Simulation summary

monoclinic ZnGaTe2I (space group Cm) was studied in r2SCAN+rVV10, where its ρ equals 5.36 g cm⁻³ and its atomization energy per atom equals 2.73 eV atom⁻¹.